Computed values

When the (11$\bar{2}$0) surface of ordered In$_{0.5}$Ga$_{0.5}$P [R$\bar{3}$m] (9.9 Å film) is calculated with hybrid DFT (HSE06), the surface formation energy is 0.71 J/m^2.
When the (110) surface of PdAgZnIn [F$\bar{4}$3m] (4.5 Å film) is calculated with DFT (r2SCAN), the surface formation energy is 0.82 J/m^2.
We ran r2SCAN+rVV10 on the (001) surface of FeAl5 [Pmma] (20.8 Å film) and found that its surface formation energy is 1.51 J/m^2.
When the (100) surface of H$_{2}$V$_{2}$O$_{5}$ [C2/m] (6.0 Å film) is calculated with PBEsol+SOC (remark: doubtful: it includes the strain energy of another functional's geometry), the surface formation energy is 0.50 J/m^2.
We ran DFT (PBEsol) on the (001) surface of Pu$_{2}$Pt [Pnma] (13.8 Å film) and found that its surface formation energy is 1.21 J/m^2.
We ran WC on the (100) surface of Sr2Sb [I4/mmm] (4.9 Å film) (remark: doubtful: it includes the strain energy of another functional's geometry) and found that its surface formation energy is 0.59 J/m^2.
When the (110) surface of NbAu2Zn3 [P4/mmm] (8.1 Å film) is calculated with DFT (r2SCAN), the surface formation energy is 1.34 J/m^2.
We ran DFT (r2SCAN) on the (100) surface of ordered CdS$_{0.2}$Se$_{0.8}$ [I$\bar{4}$] (14.3 Å film) and found that its surface formation energy is 0.67 J/m^2.
When the (11$\bar{2}$0) surface of Sc$_{4}$Ag$_{2}$CuAl [R$\bar{3}$m] (4.7 Å film) is calculated with hybrid DFT (HSE06) (remark: doubtful: it includes the strain energy of another functional's geometry), the surface formation energy is 1.31 J/m^2.
When the (11$\bar{2}$0) surface of LiBC [P6$_{3}$/mmc] (4.1 Å film) is calculated with DFT (r2SCAN), the surface formation energy is 3.13 J/m^2.
We ran hybrid DFT (HSE06) on the (100) surface of FePt$_{4}$Ni$_{3}$ [I4/mmm] (5.7 Å film) (remark: doubtful: it includes the strain energy of another functional's geometry) and found that its surface formation energy is 2.04 J/m^2.
When the (001) surface of SrGeSe$_{3}$ [C2/m] (14.1 Å film) is calculated with DFT (r2SCAN), the surface formation energy is 0.19 J/m^2.